First-principles data

Within r2SCAN, H at an interstitial site (H_i) in Ir32ZnAl31 (R3m, No. 160) is found to have a binding energy for single-H insertion of -1.03 eV and a lattice volume expansion due to a single hydrogen interstitial of 4.0 Å³.

Within r2SCAN, CrRuB8 (P2_1/c, No. 14) is found to have a largest atomic magnetic moment of 0.89 Bohr magnetons, a spontaneous magnetization of 0.00 T, a magnitude of the spin polarization at the Fermi level of 0.00 % and an energy gain of the FM state over the most stable alternative spin configuration of -15 meV per magnetic atom.

Zn2PSe2S (C2/m, No. 12) was studied in HSE06, where its volume equals 25 Å3/atom.

MgZnBe2Se3S (Pm, No. 6) was studied in r2SCAN+rVV10, where its net spin moment equals 0.0 μB/atom.

Within r2SCAN, the (010) Ba2As7Br surface (P2_1/m, No. 11) is found to have an E_surf of 0.3 J/m2.

CaLaAl3O7 (P2_1, No. 4) was studied in r2SCAN, where its volume equals 13 Å3/atom.

W8TcSi (P4/nmm, No. 129) was studied in r2SCAN, where its volume equals 15 Å3/atom.

the (010) AsPSe3 surface (Pnn2, No. 34) was studied in r2SCAN+D4, where its IP equals 5.5 eV.